GGA-PBE run on Hf5Al2C3 (R-3m) finished: lattice constant a = 3.284 Å, lattice constant c = 51.10 Å, density = 10.26 g/cm³, mean distance to the nearest neighbour = 2.411 Å, shortest distance from C to its first shell of neighbours = 2.230 Å, longest distance from C to its first shell of neighbours = 2.349 Å